First-principles data

monoclinic ordered K₁.₅Na₁.₅Cu₃As₂ (space group Cm, #8), -2.25% biaxial (001) strain at constant perpendicular cell length
functional: PBE+D3
remark: doubtful
conduction-band effective mass: 0.25 m0